Simulation summary

Task: estimate the r2SCAN result for tetragonal Tb₂O(SeO₃)₂ in P4₂/ncm, #138.
Answer: ω_max 828 cm⁻¹, average phonon frequency ⟨ω⟩ 348 cm⁻¹, equivalent Debye temperature for the first phonon frequency moment 667 K, widest gap in the phonon density of states 40 cm⁻¹, energy of zero-point lattice vibrations 64.7 meV per atom and specific heat capacity at constant volume cV (T = 298 K) 0.360 J/(g K)